DFT results

baddeleyite-type TiO2 in P21/c, Rh substituting for Ti, 1 in 8 | PBEsol | lattice constant a: 4.810 Å | unit cell dimension b: 4.817 Å | c lattice constant: 5.070 Å | average distance from the dopant site to its 7 nearest neighbors: 2.084 Å | change in cell volume per atom: 1.534 %
In$_{2}$Al$_{3}$As$_{2}$Sb$_{3}$ in Cm, monoclinic, point defect $\mathrm{Si_{As}}$ (next to 1 Al and 3 In), site fraction 1/6 | r²SCAN | lattice constant a: 7.537 Å | unit cell dimension b: 4.355 Å | c lattice constant: 17.84 Å | average distance from the dopant site to its 4 nearest neighbors: 2.542 Å | change in cell volume per atom: -0.135 %
BaLa2S4 in I-42d | r²SCAN | lattice constant a: 8.984 Å | c lattice constant: 8.924 Å
stannic sulfide in I4$_{1}$/amd, tetragonal, point defect $\mathrm{Pb_{Sn}}$, site fraction 1/8 | PBEsol | lattice constant a: 7.363 Å | c lattice constant: 10.40 Å | average distance from the dopant site to its 6 nearest neighbors: 2.667 Å | change in cell volume per atom: 1.418 %
SrGaSi (strontium gallium silicide) in P-6m2, hexagonal | r²SCAN | lattice constant a: 4.179 Å | c lattice constant: 4.734 Å
L12 VRh$_{3}$, point defect $\mathrm{Ti_{V}}$, site fraction 1/8 | r²SCAN | lattice constant a: 3.780 Å | average distance from the dopant site to its 12 nearest neighbors: 2.698 Å | change in cell volume per atom: 0.453 %
Rb$_{2}$Ag$_{2}$GeS$_{4}$ in C2/c, monoclinic | HSE06 | lattice constant a: 7.686 Å | unit cell dimension b: 22.51 Å | c lattice constant: 6.399 Å
Mg2ScWO6 in R3 | r²SCAN | lattice constant a: 5.180 Å | c lattice constant: 14.04 Å
AuHf in P4/nmm | r²SCAN | lattice constant a: 3.483 Å | c lattice constant: 6.326 Å | crystal density: 16.25 g cm⁻³ | average nearest-neighbor distance ⟨d$_{NN}$⟩: 2.837 Å | closest atom–atom distance: 2.837 Å; vs experimental value: a = 3.46 Å (TiCu type (B11))
CaGe2O5 in Pbam, Cu substituting for Ge (5-fold site), 1 in 8 | HSE06 | lattice constant a: 7.462 Å | unit cell dimension b: 8.298 Å | c lattice constant: 5.717 Å | average distance from the dopant site to its 5 nearest neighbors: 1.952 Å | change in cell volume per atom: 1.873 %
Ca2Ag5Zn5 in Pmmm | r²SCAN | lattice constant a: 4.485 Å | unit cell dimension b: 5.288 Å | c lattice constant: 9.507 Å
B2 ruthenium monosilicide, point defect $\mathrm{Mn_{Ru}}$, site fraction 1/16 | r²SCAN | lattice constant a: 2.904 Å | average distance from the dopant site to its 8 nearest neighbors: 2.449 Å | change in cell volume per atom: -0.996 %